First-principles data

Formula  Symmetry  System  Theory  Remark  Result
beta-Ga2O3  C2/m  In on Ga's site next to interstitial H, charge +1, at a 6-fold site of Ga, C1 symmetry, atom: the defect's H, with 1 O as neighbours  DFT-r2SCAN  -  Einstein wavenumber ν̃_E in the stiffest direction with the remaining atoms held fixed 3032 1/cm; ν̃_E (intermediate-stiffness axis, all other atoms fixed) 1192 1/cm; ν̃_E (softest axis, all other atoms fixed) 776 1/cm
baddeleyite-type hafnium oxide  -  complex of a carbon atom occupying an oxygen lattice site and a carbon atom occupying an oxygen lattice site, charge +1, at a 3-fold site of O, C1 symmetry, atom: the other of the defect's two C, with 1 C and 3 Hf as neighbours  DFT-r2SCAN  -  Einstein wavenumber ν̃_E in the stiffest direction with the remaining atoms held fixed 1193 1/cm; ν̃_E (intermediate-stiffness axis, all other atoms fixed) 459 1/cm; ν̃_E (softest axis, all other atoms fixed) 417 1/cm
4H-silicon carbide  -  complex of a boron atom occupying a silicon lattice site and the carbon self-interstitial, 4H polytype, charge 0, Cs symmetry, atom: the defect's B, with 3 C as neighbours  DFT-r2SCAN  -  Einstein wavenumber ν̃_E in the stiffest direction with the remaining atoms held fixed 1064 1/cm; ν̃_E (intermediate-stiffness axis, all other atoms fixed) 822 1/cm; ν̃_E (softest axis, all other atoms fixed) 600 1/cm
beta-silicon nitride  #176  complex of a carbon atom occupying a silicon lattice site and a carbon atom occupying a silicon lattice site, charge -4, C1 but nearly Cs symmetry, atom: the defect's C nearest to N, with 1 N and 1 C as neighbours  DFT-r2SCAN  the structure may be metastable in r2SCAN; further local modes may be missing  Einstein wavenumber ν̃_E in the stiffest direction with the remaining atoms held fixed 1854 1/cm; ν̃_E (intermediate-stiffness axis, all other atoms fixed) 487 1/cm; ν̃_E (softest axis, all other atoms fixed) 415 1/cm
θ-Al2O3  C2/m  Hf on Al's site next to Si on Al's site, charge -1, Cs symmetry, atom: the defect's Si, with 4 O as neighbours  DFT-r2SCAN  -  Einstein wavenumber ν̃_E in the stiffest direction with the remaining atoms held fixed 523 1/cm; ν̃_E (intermediate-stiffness axis, all other atoms fixed) 494 1/cm; ν̃_E (softest axis, all other atoms fixed) 479 1/cm
α-quartz silica  #154  complex of a nitrogen atom occupying an oxygen lattice site and fluorine at an interstitial site, charge -1, C1 symmetry, atom: the defect's N, with 2 Si as neighbours  DFT-r2SCAN  -  Einstein wavenumber ν̃_E in the stiffest direction with the remaining atoms held fixed 924 1/cm; ν̃_E (intermediate-stiffness axis, all other atoms fixed) 509 1/cm; ν̃_E (softest axis, all other atoms fixed) 369 1/cm
Si (silicon)  -  beryllium at an interstitial site, charge +2, Td symmetry, atom: the defect's Be, with 10 Si as neighbours  HSE06 at r²SCAN's lattice  -  ω_E (stiffest axis, all other atoms clamped, 64-site cell, 1 k-point) 228 1/cm
GaP (gallium phosphide)  -  complex of a missing gallium atom and hydrogen at an interstitial site, charge 0, C3v symmetry, atom: the defect's H, with 1 P as neighbours  DFT-r2SCAN  a nearby empty level may soften the modes too much  Einstein wavenumber ν̃_E in the stiffest direction with the remaining atoms held fixed 2354 1/cm; ν̃_E (intermediate-stiffness axis, all other atoms fixed) 609 1/cm; ν̃_E (softest axis, all other atoms fixed) 606 1/cm
AlN (aluminum nitride)  -  oxygen at an interstitial site, charge -2, C3v symmetry, atom: the defect's O, with 3 Al as neighbours  RPBE at r²SCAN's lattice  -  Einstein wavenumber ν̃_E in the stiffest direction with the remaining atoms held fixed 629 1/cm
m-zirconia  -  complex of hydrogen at an interstitial site and hydrogen at an interstitial site, charge 0, C1 symmetry, atom: the other of the defect's two H, with 1 H and 2 Zr as neighbours  DFT-r2SCAN  -  Einstein wavenumber ν̃_E in the stiffest direction with the remaining atoms held fixed 3049 1/cm; ν̃_E (intermediate-stiffness axis, all other atoms fixed) 1201 1/cm; ν̃_E (softest axis, all other atoms fixed) 617 1/cm
sinoite (disilicon dinitride oxide)  -  complex of a fluorine atom occupying an oxygen lattice site and a missing oxygen atom, charge +1, C1 but nearly Cs symmetry, atom: the defect's F, with 2 Si as neighbours  DFT-r2SCAN  -  Einstein wavenumber ν̃_E in the stiffest direction with the remaining atoms held fixed 459 1/cm; ν̃_E (intermediate-stiffness axis, all other atoms fixed) 268 1/cm; ν̃_E (softest axis, all other atoms fixed) 234 1/cm
ZnO (zinc oxide)  -  complex of a fluorine atom occupying an oxygen lattice site and a missing oxygen atom, charge +1, Cs symmetry, atom: the defect's F, with 4 Zn as neighbours  PBEsol at r²SCAN's lattice  -  Einstein wavenumber ν̃_E in the stiffest direction with the remaining atoms held fixed 252 1/cm
GaN (gallium nitride)  -  complex of a lithium atom occupying a gallium lattice site and hydrogen at an interstitial site, charge -1, C3v symmetry, atom: the defect's H, with 1 N and 1 Li as neighbours  DFT-r2SCAN  -  Einstein wavenumber ν̃_E in the stiffest direction with the remaining atoms held fixed 3456 1/cm; ν̃_E (intermediate-stiffness axis, all other atoms fixed) 757 1/cm; ν̃_E (softest axis, all other atoms fixed) 753 1/cm
h-boron nitride  #194  complex of a missing nitrogen atom and hydrogen at an interstitial site, at the measured lattice, charge 0, Cs symmetry, atom: the defect's H, with 1 B as neighbours  DFT-r2SCAN  -  Einstein wavenumber ν̃_E in the stiffest direction with the remaining atoms held fixed 2578 1/cm; ν̃_E (intermediate-stiffness axis, all other atoms fixed) 1045 1/cm; ν̃_E (softest axis, all other atoms fixed) 967 1/cm